When NaLaBiI [P4/mmm] is calculated with PBE+D3 (remark: doubtful), the C44 is 11.74 GPa, the Voigt-Reuss-Hill Poisson ratio ν_VRH is 0.289, the aggregate compressional wave velocity VP is 3.141 km s⁻¹, the S-wave velocity of the polycrystalline material is 1.711 km s⁻¹ and the Debye temperature ΘD from the average sound velocity is 174.1 K. We ran PET-OMAD-S (machine-learned potential) on tantalum niobium vanadium nitride (TaNbVN3) [No. 156] and found that its C44 is 196.6 GPa, its Voigt-Reuss-Hill Poisson ratio ν_VRH is 0.225, its aggregate compressional wave velocity VP is 7.593 km s⁻¹, its S-wave velocity of the polycrystalline material is 4.521 km s⁻¹ and its Debye temperature ΘD from the average sound velocity is 692.7 K. When defect chalcopyrite mercury gallium sulfide is calculated with PET-OMat-S (machine-learned potential), the C44 is 29.86 GPa, the Voigt-Reuss-Hill Poisson ratio ν_VRH is 0.252, the aggregate compressional wave velocity VP is 3.740 km s⁻¹, the S-wave velocity of the polycrystalline material is 2.154 km s⁻¹ and the Debye temperature ΘD from the average sound velocity is 247.9 K. We ran MACE-MPA-0 (machine-learned potential) on AlTa6SiC4 [No. 187] and found that its C44 is 170.6 GPa. We ran PET-OMat-S (machine-learned potential) on Co3Ta3Ge2Si [No. 174] and found that its C44 is 117.3 GPa, its Voigt-Reuss-Hill Poisson ratio ν_VRH is 0.316, its aggregate compressional wave velocity VP is 5.197 km s⁻¹, its S-wave velocity of the polycrystalline material is 2.697 km s⁻¹ and its Debye temperature ΘD from the average sound velocity is 373.2 K. When intermetallic TaTiCo6 [No. 187] is calculated with PET-OMat-S (machine-learned potential), the C44 is 77.89 GPa, the Voigt-Reuss-Hill Poisson ratio ν_VRH is 0.311, the aggregate compressional wave velocity VP is 5.636 km s⁻¹, the S-wave velocity of the polycrystalline material is 2.950 km s⁻¹ and the Debye temperature ΘD from the average sound velocity is 432.1 K. When magnesium cadmium zinc oxide (Mg2CdZnO4) [No. 156] is calculated with MACE-MPA-0 (machine-learned potential), the C44 is 28.87 GPa. In the lab, InAs (F-43m) shows a Poisson's ratio of 0.3, a longitudinal speed of sound of 4.2 km/s and a transverse speed of sound of 2.35 km/s. In the lab, InAs (sphalerite, F-43m) shows a Vickers hardness of 3.3 GPa. In the lab, InAs (zinc blende, F-43m) shows a Debye temperature of 247 K. When wurtzite InAs [P63mc] is calculated with PET-OMAD-S+D3(BJ) (machine-learned potential), the C44 is 20.88 GPa, the Voigt-Reuss-Hill Poisson ratio ν_VRH is 0.321, the empirically predicted hardness HV is 3.603 GPa, the aggregate compressional wave velocity VP is 3.961 km s⁻¹, the S-wave velocity of the polycrystalline material is 2.036 km s⁻¹ and the Debye temperature ΘD from the average sound velocity is 225.2 K. When Co4AlGe [P-6m2] is calculated with SevenNet-l3i5 (machine-learned potential), the C44 is 35.31 GPa, the Voigt-Reuss-Hill Poisson ratio ν_VRH is 0.358, the aggregate compressional wave velocity VP is 5.867 km s⁻¹, the S-wave velocity of the polycrystalline material is 2.761 km s⁻¹ and the Debye temperature ΘD from the average sound velocity is 409.1 K. When ordered Cd0.5Hg0.5Se [No. 160] is calculated with Stillinger-Weber (force field), the C44 is 22.25 GPa, the Voigt-Reuss-Hill Poisson ratio ν_VRH is 0.298, the aggregate compressional wave velocity VP is 3.492 km s⁻¹, the S-wave velocity of the polycrystalline material is 1.874 km s⁻¹ and the Debye temperature ΘD from the average sound velocity is 205.4 K. We ran PET-MAD-S 1.6+D3(BJ) (machine-learned potential) on ordered InSe0.5S0.5 [No. 160] and found that its C44 is 10.15 GPa and its Voigt-Reuss-Hill Poisson ratio ν_VRH is 0.275. When intermetallic Li2PdAu [No. 225] is calculated with rVV10, the C44 is 41.89 GPa and the Voigt-Reuss-Hill Poisson ratio ν_VRH is 0.400. We ran GFN1-xTB (tight binding) on lead mercury selenide (Pb3HgSe4) [No. 166] (remark: doubtful: the cell is unstable against strain in DFT) and found that its C44 is 72.96 GPa, its Voigt-Reuss-Hill Poisson ratio ν_VRH is 0.300, its aggregate compressional wave velocity VP is 3.888 km s⁻¹, its S-wave velocity of the polycrystalline material is 2.080 km s⁻¹ and its Debye temperature ΘD from the average sound velocity is 235.9 K. When cadmium zinc tin oxide (CdZnSn2O6) [No. 146] is calculated with SevenNet-0 (machine-learned potential), the C44 is 19.77 GPa, the Voigt-Reuss-Hill Poisson ratio ν_VRH is 0.382, the aggregate compressional wave velocity VP is 5.160 km s⁻¹, the S-wave velocity of the polycrystalline material is 2.259 km s⁻¹ and the Debye temperature ΘD from the average sound velocity is 325.2 K. We ran rigid-ion Morse (force field) on magnesium manganese oxide (MgMnO2) [No. 156] (remark: not the ground state) and found that its C44 is 32.74 GPa. When ordered Ta0.5Nb0.5C [No. 123] is calculated with PET-OMAD-S (machine-learned potential), the C44 is 100.3 GPa. We ran PET-MAD-S 1.6 (machine-learned potential) on ordered Sn0.125Si0.875C [No. 156] and found that its C44 is 130.3 GPa, its Voigt-Reuss-Hill Poisson ratio ν_VRH is 0.187, its empirically predicted hardness HV is 23.51 GPa, its aggregate compressional wave velocity VP is 10.24 km s⁻¹, its S-wave velocity of the polycrystalline material is 6.351 km s⁻¹ and its Debye temperature ΘD from the average sound velocity is 935.6 K. When NbO2 (tetragonal, I41/a) is measured, the Poisson's ratio is 0.319 (296 K, Hill average from single-crystal constants, ultrasonic pulse), the longitudinal speed of sound is 7.832 km/s (296 K, Hill average from single-crystal constants, ultrasonic pulse), the transverse speed of sound is 4.069 km/s (298 K, Hill average from single-crystal constants, ultrasonic pulse) and the Debye temperature is 597.1 K (298 K, from elastic constants, Hill average from single-crystal constants, ultrasonic pulse). We ran MACE-MPA-0 (machine-learned potential) on rutile niobium(IV) oxide [No. 136] and found that its C44 is 69.62 GPa, its Voigt-Reuss-Hill Poisson ratio ν_VRH is 0.357, its aggregate compressional wave velocity VP is 7.602 km s⁻¹, its S-wave velocity of the polycrystalline material is 3.582 km s⁻¹ and its Debye temperature ΘD from the average sound velocity is 521.0 K. We ran PET-OMat-S (machine-learned potential) on Ni8PI [No. 81] and found that its C44 is 9.71 GPa. We ran EAM (force field) on ordered W0.5Mo0.5Al5 [No. 149] and found that its C44 is 14.71 GPa. We ran MACE-MPA-0 (machine-learned potential) on scandium titanium iron oxide (ScTi2FeO6) [No. 146] and found that its C44 is 38.48 GPa. We ran SevenNet-l3i5 (machine-learned potential) on copper(I) gallium oxide [No. 156] and found that its C44 is 15.19 GPa, its Voigt-Reuss-Hill Poisson ratio ν_VRH is 0.410, its aggregate compressional wave velocity VP is 5.066 km s⁻¹, its S-wave velocity of the polycrystalline material is 1.973 km s⁻¹ and its Debye temperature ΘD from the average sound velocity is 288.5 K. When platinum dialuminide [No. 225] (on the lattice of PtIn2) is calculated with DFT (PBE), the C44 is 30.86 GPa. We ran PET-OMat-S (machine-learned potential) on Pb2SnS3 [P-3m1] and found that its C44 is 42.04 GPa, its Voigt-Reuss-Hill Poisson ratio ν_VRH is 0.289, its aggregate compressional wave velocity VP is 3.677 km s⁻¹, its S-wave velocity of the polycrystalline material is 2.004 km s⁻¹ and its Debye temperature ΘD from the average sound velocity is 223.7 K. When W2PtAl5 [P4/mmm] is calculated with MACE-MPA-0 (machine-learned potential), the C44 is 69.81 GPa and the Voigt-Reuss-Hill Poisson ratio ν_VRH is 0.406. We ran PET-OMAD-S (machine-learned potential) on Ti3HfCN3 [R3m] and found that its C44 is 193.3 GPa, its Voigt-Reuss-Hill Poisson ratio ν_VRH is 0.228, its aggregate compressional wave velocity VP is 7.763 km s⁻¹, its S-wave velocity of the polycrystalline material is 4.607 km s⁻¹ and its Debye temperature ΘD from the average sound velocity is 704.9 K. We ran SevenNet-0 (machine-learned potential) on LaNdCrO4 [I4mm] and found that its C44 is 38.65 GPa, its Voigt-Reuss-Hill Poisson ratio ν_VRH is 0.306, its aggregate compressional wave velocity VP is 5.819 km s⁻¹, its S-wave velocity of the polycrystalline material is 3.079 km s⁻¹ and its Debye temperature ΘD from the average sound velocity is 418.1 K. When scandium gold nickel oxide (ScAu2NiO4) [No. 164] is calculated with MACE-MPA-0 (machine-learned potential) (remark: not the ground state), the C44 is 33.63 GPa, the Voigt-Reuss-Hill Poisson ratio ν_VRH is 0.328, the aggregate compressional wave velocity VP is 4.441 km s⁻¹, the S-wave velocity of the polycrystalline material is 2.245 km s⁻¹ and the Debye temperature ΘD from the average sound velocity is 317.1 K. When titanium molybdenum nitride (TiMo3N4) [No. 187] is calculated with MACE-MPA-0 (machine-learned potential), the C44 is 153.3 GPa, the Voigt-Reuss-Hill Poisson ratio ν_VRH is 0.291, the aggregate compressional wave velocity VP is 8.574 km s⁻¹, the S-wave velocity of the polycrystalline material is 4.658 km s⁻¹ and the Debye temperature ΘD from the average sound velocity is 719.8 K. We ran PET-OMat-S (machine-learned potential) on hafnium tungsten nitride (HfWN2) [No. 156] and found that its C44 is 24.68 GPa, its Voigt-Reuss-Hill Poisson ratio ν_VRH is 0.420, its aggregate compressional wave velocity VP is 4.594 km s⁻¹, its S-wave velocity of the polycrystalline material is 1.703 km s⁻¹ and its Debye temperature ΘD from the average sound velocity is 242.0 K. When TaP [P-6m2] (on the lattice of MoP) is calculated with PET-MAD-S 1.6 (machine-learned potential), the C44 is 246.6 GPa. We ran PET-MAD-S 1.6 (machine-learned potential) on Hg3S2Se [No. 119] and found that its C44 is 19.63 GPa, its Voigt-Reuss-Hill Poisson ratio ν_VRH is 0.387, its aggregate compressional wave velocity VP is 2.995 km s⁻¹, its S-wave velocity of the polycrystalline material is 1.287 km s⁻¹ and its Debye temperature ΘD from the average sound velocity is 143.7 K.